Computed values

| Formula | Symmetry | Case | Method | Remark | Result | observed |
|---|---|---|---|---|---|---|
| CuCo3MnZr | R3m, no. 160 | - | PBEsol | - | DOS within ~0.4 eV of EF 1.101 states/eV per atom; spin polarisation near the Fermi level -22.49 %; GH 83.87 GPa; VRH Young's modulus 217.5 GPa; highest phonon frequency at q = 0 for the cell used in the calculation 371.3 1/cm; largest atomic spin magnetic moment 2.375 Bohr magnetons | - |
| ordered TiMo0.5W0.5Ge2Si2 | C222, no. 21 | - | vdW-DF | - | DOS within ~0.4 eV of EF 0.370 states/eV per atom | - |
| Sc2Ge2Se7 | C2/m, no. 12 | - | rSCAN | - | DOS within ~0.4 eV of EF 0.194 states/eV per atom | - |
| MoHf2C3 | C2/m, no. 12 | - | r²SCAN+SOC | - | DOS within ~0.4 eV of EF 0.225 states/eV per atom | - |
| Ta2TiCo9 | P-3m1 | +1.5% biaxial strain in the (0001) plane | LDA | - | DOS within ~0.4 eV of EF 1.307 states/eV per atom | - |
| BaAg2Sb4 | Fddd | - | LDA | - | DOS within ~0.4 eV of EF 0.261 states/eV per atom | - |
| ordered La3N2Se0.5S0.5 | C2/m, no. 12 | - | r2SCAN | - | DOS within ~0.4 eV of EF 0.251 states/eV per atom | - |
| TaSi2 | Fddd | - | r2SCAN | - | DOS within ~0.4 eV of EF 0.251 states/eV per atom; highest phonon frequency at q = 0 for the cell used in the calculation 437.3 1/cm | - |
| Co3Ti | R-3m, no. 166 | - | r²SCAN+rVV10 | doubtful | DOS within ~0.4 eV of EF 0.739 states/eV per atom; spin polarisation near the Fermi level -89.82 %; largest atomic spin magnetic moment 1.279 Bohr magnetons | - |
| ordered Ta0.5Nb0.5Mo4 | Cmmm, no. 65 | - | r²SCAN+SOC | - | DOS within ~0.4 eV of EF 0.477 states/eV per atom; enthalpy of mixing ΔH_mix from the I4/mmm end members TaMo4 and NbMo4 0.278 meV/atom | - |
| cubic spinel V2ZnO4 | - | - | LDA | not the ground state | DOS within ~0.4 eV of EF 0.679 states/eV per atom; spin polarisation near the Fermi level 73.86 %; largest atomic spin magnetic moment 1.938 Bohr magnetons | ordered moment 0.8 μB (for V) |
| VSe | Pnma | - | LDA (VWN) | - | DOS within ~0.4 eV of EF 0.855 states/eV per atom | - |
| ordered Ba1.5Sr0.5PtI | Pm, no. 6 | - | OFR2 | - | DOS within ~0.4 eV of EF 0.476 states/eV per atom | - |
| Nb6C2ON3 | Cm | +2.4% biaxial strain in the (001) plane | MS-PBEl | - | DOS within ~0.4 eV of EF 0.155 states/eV per atom | - |
| Nb6C2O3N | Cm | - | PBEsol | - | DOS within ~0.4 eV of EF 0.378 states/eV per atom; GH 132.3 GPa; VRH Young's modulus 340.9 GPa; highest phonon frequency at q = 0 for the cell used in the calculation 711.5 1/cm; enthalpy of mixing ΔH_mix from the Amm2 end members Nb3CN2 and Nb3CO2 -24.49 meV/atom; VRH Poisson's ratio 0.288 | - |
| Ba2Rh4Ga2AsP | Amm2 | - | r2SCAN | - | DOS within ~0.4 eV of EF 0.295 states/eV per atom; highest phonon frequency at q = 0 for the cell used in the calculation 359.6 1/cm; enthalpy of mixing ΔH_mix from the I4mm end members BaRh2GaAs and BaRh2GaP 1.441 meV/atom | - |
| In2FeMn | P4/mmm, no. 123 | - | HISS | doubtful: it relaxed to a cell whose proportions differ from the given one's by over 8% | DOS within ~0.4 eV of EF 0.281 states/eV per atom; spin polarisation near the Fermi level -3.72 %; highest phonon frequency at q = 0 for the cell used in the calculation 213.1 1/cm; largest atomic spin magnetic moment 4.412 Bohr magnetons | - |
| ordered SrIrZn1.5Cd0.5 | Pm, no. 6 | - | PBEsol | - | DOS within ~0.4 eV of EF 0.485 states/eV per atom; GH 21.04 GPa; VRH Young's modulus 56.74 GPa; highest phonon frequency at q = 0 for the cell used in the calculation 235.8 1/cm; enthalpy of mixing ΔH_mix from the R3m end members SrIrZn2 and SrIrCd2 31.03 meV/atom; VRH Poisson's ratio 0.348 | - |
| PtSnZr2Te8 | P3m1, no. 156 | - | r²SCAN+rVV10 | - | DOS within ~0.4 eV of EF 0.298 states/eV per atom | - |
| Bi2Sc6SbS3 | C2/m, no. 12 | - | r²SCAN+D3(BJ)-ATM+SOC | - | DOS within ~0.4 eV of EF 0.483 states/eV per atom | - |
| AlB2-type YB2 | P6/mmm, no. 191 | - | r2SCAN | - | DOS within ~0.4 eV of EF 0.296 states/eV per atom; orientationally averaged unscreened plasma frequency 5.212 eV; bare in-plane plasma frequency ωp,ab 5.402 eV; c-axis Drude plasma frequency 4.807 eV; direction-averaged ρλ 12.23 10⁻¹⁶ Ω m²; basal-plane resistivity scaling figure of merit (ρ0λ) 11.19 10⁻¹⁶ Ω m² | - |
| AuAgCa2P2 | C2/m, no. 12 | - | PBEsol | - | DOS within ~0.4 eV of EF 0.208 states/eV per atom; highest phonon frequency at q = 0 for the cell used in the calculation 323.8 1/cm; enthalpy of mixing ΔH_mix from the P63/mmc end members CaAuP and CaAgP 3.945 meV/atom | - |
| TaMo2VS8 | Pmm2, no. 25 | +1.5% shear strain between [010] and [100] | LDA | - | DOS within ~0.4 eV of EF 0.532 states/eV per atom | - |
| ordered ScZr0.5Ti0.5In | P-3m1, no. 164 | - | LDA (VWN) | - | DOS within ~0.4 eV of EF 1.163 states/eV per atom; spin polarisation near the Fermi level 6.78 %; largest atomic spin magnetic moment 1.121 Bohr magnetons | - |